Computed values

Formula & Space group & System & Functional & Remark & Result & experimental value \\
\hline
Hg2SSe & R-3m & - & PET-MAD-S 1.6 (machine-learned potential) & - & bulk elastic modulus 65 GPa & - \\
SnPb7S2Se6 & Pm & - & rSCAN & - & electron effective mass m* 0.15 m₀ & - \\
AlH3 & R-3c & - & GGA-PBEsol & - & electron effective mass m* 0.32 m₀ & - \\
Na2TaNbS6 & R3 & - & SevenNet-0 (machine-learned potential) & without LO-TO splitting & highest phonon wavenumber at q = 0 (without LO–TO splitting) 459 cm-1 & - \\
zinc-blende InP & F-43m & - & PBE0@PBE & - & calculated direct gap E$_g$,dir 2.016 eV & band gap 1.35 eV (300 K) \\
BaFe$_2$S$_3$ & Cmcm & uniaxial strain ∥ [100]: -0.75% & GGA-PBE & doubtful & near-Fermi-level density of states (DOS, window half-width ≈ 0.4 eV) 0.667 states/eV per atom; energy relative to the unstrained structure 0.294 meV per atom; uniaxial stress σ (positive in tension) -0.529 GPa & - \\
Hf$_3$Zr$_3$Al$_6$C$_{10}$ & P3m1 & - & r²SCAN & - & volume per atom 12.0 Å³ per atom & - \\
InAlPSb & Pmm2 & +1.5% biaxial strain in (010), no Poisson relaxation & GW (G₀W₀@PBE) & - & calculated direct gap E$_g$,dir 0.683 eV & - \\